{"compound": "tetragonal lanthanum vanadate(1 0 0) slab", "space_group": "I4₁/amd", "system": "t_film = 3.8 Å", "method": "DFT-r2SCAN", "remark": "doubtful: it includes the strain energy of another functional's geometry", "surface formation energy [J/m²]": 0.58}
{"compound": "ZrSiO4", "space_group": "F-43m", "system": "(110) surface, 11.7 Å film", "method": "DFT-PBE", "surface formation energy [J/m²]": 1.40}
{"compound": "chalcopyrite copper indium diselenide(1 1 0) slab", "space_group": "I-42d", "system": "t_film = 6.2 Å", "method": "AM05", "remark": "doubtful: it includes the strain energy of another functional's geometry", "surface formation energy [J/m²]": 0.36}
{"compound": "FeB (iron monoboride)", "space_group": "Cmcm", "system": "(0 0 1)-oriented surface, t_film = 8.9 Å", "method": "PET-OMat-S (machine-learned potential)", "surface formation energy [J/m²]": 3.03}
{"compound": "B1 yttrium antimonide(0 0 1) slab", "system": "t_film = 6.1 Å", "method": "SevenNet-0 (machine-learned potential)", "surface formation energy [J/m²]": 0.49}
{"compound": "Al2InGaTe3Se", "space_group": "Immm", "system": "(010) surface, 8.8 Å film", "method": "DFT-PBEsol", "surface formation energy [J/m²]": 0.33}
{"compound": "CsNiCl3-type caesium cadmium bromide(10-10) slab", "system": "t_film = 19.8 Å", "method": "DFT-r2SCAN", "surface formation energy [J/m²]": 0.10}
{"compound": "CuInSSe(0 1 0) slab", "space_group": "Cc", "system": "t_film = 4.0 Å", "method": "revPBE+D3(BJ)", "remark": "doubtful: it includes the strain energy of another functional's geometry", "surface formation energy [J/m²]": 0.67}
{"compound": "MgAg(11-20) slab", "space_group": "R-3m", "system": "t_film = 6.0 Å", "method": "EAM (force field)", "surface formation energy [J/m²]": 0.70}
{"compound": "α-tantalum metal(1 1 0) slab", "system": "t_film = 18.8 Å", "expt.": "Ta (Im-3m): mean surface energy 2.5 J/m² (at the melting point)", "method": "DFT-PBEsol", "remark": "doubtful: it includes the strain energy of another functional's geometry", "surface formation energy [J/m²]": 2.59}
{"compound": "face-centered cubic ruthenium metal(1 1 1) slab", "system": "t_film = 8.7 Å", "method": "DFT-r2SCAN", "surface formation energy [J/m²]": 2.59}
{"compound": "C54 TiSi2", "space_group": "Fddd", "system": "(001) surface, 8.5 Å film", "method": "PET-OMat-S (machine-learned potential)", "surface formation energy [J/m²]": 1.70}
{"compound": "orthorhombic palladium monosilicide(0 0 1) slab", "system": "t_film = 9.1 Å", "method": "PET-OMAD-S (machine-learned potential)", "surface formation energy [J/m²]": 1.67}
{"compound": "CuAl2-type Zr₂Ni(1 0 1) slab", "system": "t_film = 8.0 Å", "method": "EAM (force field)", "surface formation energy [J/m²]": 1.90}
{"compound": "CrB-type YSi", "space_group": "Cmcm", "system": "(100) surface, 6.4 Å film", "method": "DFT-PBE", "surface formation energy [J/m²]": 1.61}
{"compound": "LiSiNO(1 0 0) slab", "space_group": "Pca2₁", "system": "t_film = 7.9 Å", "method": "DFT-PBE", "surface formation energy [J/m²]": 1.51}
{"compound": "CoNiAl₂(1 1 0) slab", "space_group": "P4/mmm", "system": "t_film = 5.9 Å", "method": "PET-OMat-S (machine-learned potential)", "surface formation energy [J/m²]": 1.77}
{"compound": "Cu₃In₂AlO₆(1 0 0) slab", "space_group": "C2/m", "system": "t_film = 5.1 Å", "method": "DFT-PBEsol", "surface formation energy [J/m²]": 1.34}
{"compound": "tetragonal SrTiO3", "space_group": "I4/mcm", "system": "(100) surface, 8.2 Å film", "method": "rigid-ion Morse (force field)", "remark": "doubtful", "surface formation energy [J/m²]": 1.62}
{"compound": "CuZnO₂(1 1 0) slab", "space_group": "Pmma", "system": "t_film = 6.0 Å", "method": "DFT-PBEsol", "surface formation energy [J/m²]": 0.98}
{"compound": "FePtNi2", "space_group": "Pmmm", "system": "(110) surface, 8.4 Å film", "method": "EAM (force field)", "surface formation energy [J/m²]": 2.19}
{"compound": "ullmannite nickel antimony sulfide(0 0 1) slab", "system": "t_film = 11.7 Å", "method": "DFT-r2SCAN", "surface formation energy [J/m²]": 0.51}
{"compound": "CuIn₂PS₂(1 0 0) slab", "space_group": "I-4m2", "system": "t_film = 8.0 Å", "method": "PBE+D3(BJ)", "surface formation energy [J/m²]": 0.75}
{"compound": "BaSrCuO₂Br(11-20) slab", "space_group": "R3m", "system": "t_film = 8.2 Å", "method": "DFT (LDA)", "surface formation energy [J/m²]": 0.64}